compound & space group & case & functional & remark & result \\
\hline
amorphous gallium zinc oxide (2:1 Ga:Zn) with one O replaced by N & - & at an O site originally bonded to Ga at 1.80 Å, Ga at 1.84 Å, Zn at 2.13 Å & HISS & a learned potential made the glass; not checked against measurements, and a related check on crystals missed; a single hole may be bound too weakly; one site in one model; includes a lasting rearrangement of the glass & E_CBM - E(+/0) 1.99 eV; E_CBM - E(0/-) 1.68 eV; E(+/0) - E_VBM 1.80 eV; E(0/-) - E_VBM 2.11 eV \\
O2 interstitial in amorphous In-Zn oxide with a cation ratio of In:Zn = 1:1 & - & at a site beside a void where it rests at charge 0 as a triplet O2 molecule, with O bonded to In at 2.58 Å, and O bonded to Zn at 2.19 Å & DFT-r2SCAN & a learned potential made the glass; not checked against measurements, and a related check on crystals missed; one site in one model; includes a lasting rearrangement of the glass; in a larger cell the conduction band may take its electrons & E_CBM - E(-/2-) -0.16 eV \\
V_O in a-In-Ga-Zn-O (In:Ga:Zn = 2:1:3) & - & mean over sites & HSE06 (relaxed in HSE06) & a learned potential made the glass; not checked against measurements; the RPA puts such levels lower in energy; leaves out sites that trap nothing, so probably too deep for the whole film; some of its traps are shallow in r2SCAN, and may ionise in a larger cell & E_CBM - E(2+/0) -0.28 eV \\
B-Nb2O5 & C2/c & interstitial Zn & DFT-HSE06 & a lower state may be missing; the host's gap is unsure; this method missed its lab check & E_CBM - E(2+/+) 0.28 eV \\
V_O in a-In-Sn-Zn-O (In:Sn:Zn = 3:1:2) & - & mean over sites & HSE06 (relaxed in HSE06) & a learned potential made the glass; not checked against measurements; the RPA puts such levels lower in energy; some of its traps are shallow in r2SCAN, and may ionise in a larger cell; leaves out sites that trap nothing; at some sites another trap is over 1 eV lower & E_CBM - E(2+/0) -0.47 eV; position of the +2/0 charge-state transition below the conduction band bottom, once each charge state has taken any downhill hop -0.54 eV \\
H at an interstitial site in amorphous In-Mg oxide (In:Mg = 5:1 at. ratio) & - & 145-atom sample no. 1 & DD-PBE0 & a learned potential made the glass; not checked against measurements & position of the (+1/-1) defect level below the bottom of the conduction band (energetically most favourable site for each charge, hydride centres only at -1) -0.89 eV; depth of the thermodynamic transition level ε(+1/-1) below the CBM, using the most stable site for each charge -0.66 eV \\
interstitial H in amorphous In-Sn oxide (In:Sn = 9:1) & - & 153-atom sample no. 4 & DD-PBE0 & a learned potential made the glass; not checked against measurements & position of the (+1/-1) defect level below the bottom of the conduction band (energetically most favourable site for each charge, hydride centres only at -1) -1.08 eV; depth of the thermodynamic transition level ε(+1/-1) below the CBM, using the most stable site for each charge -0.86 eV \\
amorphous gallium zinc oxide (1:5 Ga:Zn) with one O replaced by Cl & - & at an O site originally bonded to Ga at 1.80 Å, Ga at 1.82 Å, Zn at 1.96 Å & DFT-r2SCAN & a learned potential made the glass; not checked against measurements; one site in one model; one of its charges may have a lower form; the ion has left its site, so it's more like an interstitial near a neutral vacancy; includes a lasting rearrangement of the glass & E_CBM - E(+/-) -0.74 eV \\
α-Si3N4 & P31c & Gd on Si's site, on the 6c site with 4 N neighbours at a mean 1.74 Å & DD-RSH-CAM & a charge may not be stable; the carriers may be the host's own; this method missed its lab check; 4f levels left out & E_CBM - E(+/-) 4.77 eV \\
a-InGaZnO4:O_i & - & at a site where it rests at charge 0 as a peroxide ion, with O bonded to In at 2.22 Å, and O bonded to Ga at 1.92 Å, Ga at 2.08 Å, In at 2.39 Å & DFT-HSE06 & a learned potential made the glass; not checked against measurements, and a related check on crystals missed; a single hole may be bound too weakly; one site in one model; a lower form exists; includes a lasting rearrangement of the glass & E_CBM - E(-/2-) 1.33 eV; E(-/2-) - E_VBM 1.32 eV \\
substitutional chlorine impurity (Cl_O) in amorphous In-Ga-Zn-O of composition In:Ga:Zn = 1:3:2 & - & mean over sites & HSE06 (relaxed in HSE06) & a learned potential made the glass; not checked against measurements; some of its traps are shallow in r2SCAN, and may ionise in a larger cell & E_CBM - E(+/-) -0.18 eV \\
3R-molybdenum(IV) sulfide & R3m, rhombohedral & Cu at an interstitial site (Cu_{i}) & DD-RSH-CAM & a lower state may be missing; a less sure level; may be too deep; less sure for a partly filled d or f shell; this method missed its lab check & E_CBM - E(+/0) 0.09 eV \\
interstitial H in amorphous In-W oxide (In:W = 5:1) & - & 165-atom sample no. 3 & HISS & a learned potential made the glass; not checked against measurements & position of the (+1/-1) defect level below the bottom of the conduction band (energetically most favourable site for each charge, hydride centres only at -1) -0.22 eV; depth of the thermodynamic transition level ε(+1/-1) below the CBM, using the most stable site for each charge 0.21 eV \\
Cl on O's site in amorphous Ga-Zn oxide (Ga:Zn = 5:1) & - & at an O site originally bonded to Ga at 1.79 Å, Ga at 1.88 Å, Ga at 1.91 Å & HISS & a learned potential made the glass; not checked against measurements; one site in one model; the ion has left its site, so it's more like an interstitial near a neutral vacancy & E_CBM - E(+/-) 1.03 eV \\
substitutional fluorine impurity (F_O) in amorphous In-Ga-Zn-O of composition In:Ga:Zn = 2:1:2 & - & at an O site originally bonded to Zn at 2.00 Å, Zn at 2.10 Å, In at 2.15 Å, In at 2.18 Å & DD-PBE0 & a learned potential made the glass; not checked against measurements; one site in one model; includes a lasting rearrangement of the glass & E_CBM - E(+/-) -1.11 eV \\
interstitial H in amorphous In-Ga-Sn oxide (In:Ga:Sn = 4:1:1) & - & 155-atom sample no. 4 & DD-PBE0 & a learned potential made the glass; not checked against measurements & position of the (+1/-1) defect level below the bottom of the conduction band (energetically most favourable site for each charge, hydride centres only at -1) -0.98 eV; depth of the thermodynamic transition level ε(+1/-1) below the CBM, using the most stable site for each charge -0.77 eV \\
tetragonal barium titanium oxide & - & Rh substituting for Ti (Rh_{Ti}) & DFT-HSE06 & the perfect host is probably unstable at 0 K; less sure for a partly filled d or f shell; a charge may not be stable; the host's gap is unsure & E_CBM - E(2-/3-) 0.02 eV \\